Calculated properties

Q: What does r2SCAN give for Al substituting for Ge in Li2MgGeS4 [I-4] (1 in 5)?
A: The net spin magnetisation per cell is 1 μ_B and the largest single-site spin moment (m_max) is 0.103 μ_B.

Q: What does HSE06+D3(BJ) give for a 2D form of Mn2NbS6 [C2/m, monoclinic] (2-layer)?
A: The work function Φ is 5.44 eV.

Q: What does PBEsol give for neutral H at an interstitial site (H_i) in ordered GaP0.5Sb0.5 [P1, triclinic] (relative to the pure elements, supercell of 32 atoms)?
A: The formation energy is 1.46 eV.

Q: What does PET-MAD-S 1.6 (machine-learned potential) give for As incorporated on the C sublattice (As_C) (site 6 of 6) in C3GeSi3Sn [P1, triclinic] (substituted fraction x = 1/12)?
A: The ΔE_sub is 0.64 eV.

Task: estimate the PBEsol+U result for Cl incorporated on the O sublattice (Cl_O) (site 2 of 2) in Cu2O4ScY [P-3m1, trigonal] (substituted fraction x = 1/16).
Answer: net spin magnetisation per cell 1 μ_B and largest single-site spin moment (m_max) 0.135 μ_B

Q: What does PBEsol give for a (100)-oriented film of AgPd8 (t_film ≈ 8 Å, surface ∥ parent {110}_cubic)?
A: The work function Φ is 4.81 eV.

Task: estimate the LDA result for Te4Ti [P4/mcc, tetragonal].
Answer: mean density of states in a window of roughly ±0.2 eV centred on E_F 0.375 states/eV per atom

Q: What does r2SCAN give for CuNiP2Sr [I-4m2, tetragonal]?
A: The cell volume per atom is 15.8 Å^3/atom.

Q: What does MS0 give for the (100) surface of ZrNb2N [P4/nmm] (9.8 Å film)?
A: The mean density of states in a window of roughly ±0.2 eV centred on E_F is 0.828 states/eV per atom.

Q: What does r2SCAN give for MgO3V (010) [Cmcm, orthorhombic] (t_film = 10.1 Å)?
A: The valence band maximum below the vacuum level is 5.22 eV.

Q: What does r2SCAN give for Ba3SrO3 [R3m]?
A: The average electron effective mass is 0.36 m_e.

Q: What does PBEsol give for Rb5AgAs2 [R-3m]?
A: The elastic stiffness coefficient c13 is 5.13 GPa, the elastic stiffness coefficient c33 is 40.98 GPa, the elastic stiffness coefficient c44 is 3.56 GPa, the ν_H is 0.324, the polycrystalline P-wave velocity is 2.533 km s⁻¹ and the polycrystalline shear wave velocity is 1.293 km s⁻¹.

Q: What does PBEsol give for Sn incorporated on the Ge sublattice (Sn_Ge) in CaGePt [P31m, trigonal] (substituted fraction x = 1/9)?
A: The ΔE_sub is -0.12 eV.

Task: estimate the LDA result for Au4Li2Pd [Immm, orthorhombic].
Answer: mean density of states in a window of roughly ±0.4 eV centred on E_F 0.319 states/eV per atom

Task: estimate the PET-OMat-S (machine-learned potential) result for Ti6Fe3CoZn2 [I4mm].
Answer: Debye temperature from elastic constants 427.5 K

Q: What does r2SCAN give for Hf4PdRh (010) [Cmmm, orthorhombic] (t_film = 10.5 Å)?
A: The work function Φ is 4.25 eV.